r²SCAN+rVV10 predicts that the etch step (*N)2(*NH)SiCl + H2O(g) → (*N)2(*NH)Si(OH) + HCl(g) (H2O replacing Cl) on β-Si3N4(0001) surface with 6.0 NH2 groups and 6.0 NH groups per nm² (cell area 1.50 nm²) (remark: not checked against measurements; a better way to the gas may need less) has a desorption energy of the gas-phase product of 0.32 eV.
r2SCAN gives a lanthanum atom occupying a zirconium lattice site complexed with a fluorine atom occupying an oxygen lattice site in ordered Hf0.5Zr0.5O2 [Pc] (polar orthorhombic phase, Hf and Zr in alternate (001) planes, charge 0, on the O site with 2 Zr at 2.04 to 2.16 Å and 1 Hf at 2.13 Å, atom: O with 2 Hf at 2.11 to 2.23 Å, 1 Zr at 2.17 Å and 1 La at 2.39 Å, 2.4 Å from the defect) a ground-state Bader charge of O of -1.34 e and an O Bader charge variation ΔQ with respect to the perfect lattice of 0.00 e.
optB88-vdW//rev-vdW-DF2 predicts that the (CH3)2NNH2* → CH3N(CH2)NH2* + H* step on iridium(111) carrying 2.5 preadsorbed N,N'-dimethylacetamidinate (Me-amd) ligands per nm² (1.61 nm² cell, Me-amd: N,N'-dimethylacetamidinate) (remark: the same calculation in rev-vdW-DF2 missed its lab check on clean surfaces' barriers; the clean surface's cell may differ in width) has an ETS(covered) − ETS(clean), both relative to the gas phase of 0.76 eV.
HSE06 predicts that Al on Si's site next to interstitial C in 4H-SiC [P63mc] (in its lowest form at each charge) (remark: not checked against measurements) has a transition level ε(0/-1) measured from the VBM of 2.00 eV, a pressure coefficient of ε(0/-1) − EV of 2 meV/GPa and a rate of change with pressure of EC − ET for the (0/-1) level of 0 meV/GPa.
r²SCAN + T-matrix and Boltzmann transport predicts that calcium on a lattice site in cubic diamond (carbon) (charge state q = 0) (remark: this method missed its lab check; rough, as its electronic state depends on the k-points; sensitive to a small gap between the defect's levels) has a defect concentration nd that lowers κL by 10% at room temperature of 1.1e+18 per cm³ and a defect concentration nd that lowers κL by 50% at room temperature of 1.5e+19 per cm³.
r²SCAN+rVV10 gives a Si atom (in C10H28GeO2SbSi2; bonded to 3 C and Sb; one of 2 alike) of the adsorbed product of the step O-Ge(OEt)3* + Sb(SiMe3)3 → O-Ge(OEt)2(Sb(SiMe3)2)* + SiMe3(OEt) (earlier: Ge(OEt)4 binds at O-H and loses OEt as EtOH) on α-cristobalite SiO2(101) slab with single (Q3) silanols at a coverage of 4.9 nm⁻² (adsorbate coverage of 0.61 per nm²) (remark: the product may have lower forms) a smallest bonded Si–C distance of 1.86 Å, a d_max(Si–C) of 1.88 Å, a bonded Si–Sb distance of 2.62 Å and a z coordinate relative to the highest non-hydrogen atom of the slab without adsorbate of 2.4 Å.
r²SCAN+rVV10 gives Re_3 cluster on clean Si-Co-Si-trilayer-terminated CoSi2(111) (remark: this method missed its lab check; reactions weren't searched for, so a lower one may exist) an energy of the configuration with broken surface bonds relative to the lowest-energy intact one of -2.52 eV.
r²SCAN on HSE06 geometries gives a zirconium atom occupying a hafnium lattice site complexed with a carbon atom occupying an oxygen lattice site in m-hafnium oxide (charge -1, spin 1/2, on the O site with 4 Hf at a mean 2.20 Å, about C1 symmetry, nucleus: Zr with 6 O at 2.06 to 2.30 Å and 1 C at 2.18 Å, part of the defect, 2.18 Å from the atom with the most spin) (remark: this charge is never the stable one; the isotropic part lacks core polarization; in a test radical the isotropic part was over 25% off the all-electron value) an anisotropic component (A∥ − A_iso)/2 of the ⁹¹Zr hyperfine tensor of -8.65 MHz.
harmonic transition-state theory on r²SCAN+rVV10//rev-vdW-DF2 predicts that the reaction MoH2Cp2* → MoH2(cyclo[CCHCHCHCH])(Cp)* + H* on Mo(111) (remark: the same calculation in rev-vdW-DF2 missed its lab check on barriers; it probably has a faster way to split; only an estimate, as no saddle converged; further bonds break past the saddle) has a reactive sticking coefficient at 300 °C (log10) of 0.0.
PBEsol gives ZnO [P63mc] (wurtzite structure, in biaxial tension in (10-10), equal strains in the plane, free along its normal) (remark: past the first instability in r2SCAN) an average in-plane true stress at 14% biaxial strain of 21.7 GPa, an average in-plane true stress at 14.6% biaxial strain of 21.7 GPa and an average in-plane true stress at 15% biaxial strain of 21.5 GPa.
DD-r²SCAN gives an yttrium vacancy in C-type yttrium oxide (6-fold O-coordinated Y site, mean distance 2.28 Å, total magnetic moment 0 μB for q = -1 and 1 μB for q = -2, metastable configuration for q = -2) (remark: one charge is never the lowest (negative U)) a ΔQ (-1/-2) of 6.59 amu^½ Å and a maximum atomic displacement between charge states -1 and -2 of 1.01 Å.
HSE06 on r²SCAN geometries gives an In atom (bonded to 6 O at 2.13 to 2.30 Å) in In-Ga-Zn oxide (amorphous, 4:1:1 metal atomic ratio) (melt-quench model no. 7, without defects) (remark: such values missed their lab check, which had only other elements; a learned potential made the glass) a C_Q(¹¹⁵In) of 151 MHz.
rev-vdW-DF2 gives subsurface interstitial F under the Al-terminated NiAl(100) surface (the most weakly bound atom of an adsorbed layer of 10.6 F atoms/nm² (7 per cell), with the others left on the surface, most stable site up to 2.15 Å deep) (remark: this method missed its lab check on pure metals; reference state: metastable, as a structure with a displaced host atom lies lower) an energy with respect to surface-adsorbed F of 1.82 eV.
r²SCAN + Landauer transport gives Ag at the Σ3 (112)[1-10] symmetric tilt grain boundary in fcc Rh (substituting for Rh, 1.41 solute atoms per nm²) (remark: this method missed its lab check on pure metals' clean boundaries; may not be converged) a solute-induced increase in specific grain boundary resistance of 0.022 fΩ m², a resistance–area product (RA) of 0.389 fΩ m², a R̄ of 47.4 % and a Landauer conductance divided by cross-sectional area of 1.217 ×10¹⁵ S/m².
LAK on r²SCAN geometries predicts that the F-43m ZnTe host with aluminum incorporated at 1.56% of the zinc lattice positions (2.8×10²⁰ cm⁻³) (neutral dopants in a periodic supercell, lattice constants fixed at the undoped r2SCAN+rVV10 values, without SOC) (remark: the same calculation in HSE06 missed its lab check) has a rigid-band blue shift of the absorption edge of the undoped host at the same electron density of 0.435 eV, a m*_opt (undoped host, rigid bands, same electron concentration) of 0.234 m0 and a bare plasma frequency ωp of the pristine host under rigid-band n-type doping to the same carrier density of 1.28 eV.
r²SCAN+rVV10 gives antipolar orthorhombic (Pbca) HfO2 doped with 6.25 cat.% Sn (epitaxial constraint: polar phase (001), biaxial strain 0%, orientation of lowest energy for this phase, 1 SQS, Hf30Sn2O64) (remark: not checked against measurements) a relative energy with respect to the ferroelectric Pca2_1 film of -16.8 meV per formula unit.